Simulation summary

Crystal & Theory & Remark & Result \\
\hline
amorphous Si52Y29K13Ca6 oxide & r2SCAN+rVV10 & a learned potential made the glass & specific mass 3.27 g/cm^3 \\
melt-quenched amorphous Ge$_{21}$Te$_{79}$ (at.%) & r2SCAN+rVV10 & a learned potential made the glass & specific mass 5.49 g/cm^3 \\
amorphous Fe70Co18B12 & DFT (r2SCAN) & a learned potential made the glass & specific mass 7.68 g/cm^3 \\
amorphous In15Se66S19 & r2SCAN+rVV10 & a learned potential made the glass & gravimetric density 4.370 g/cm^3; tensile modulus 18.136 GPa; average coordination number 2.618; average bond length 2.486 Å; energy of formation -0.131 eV per atom \\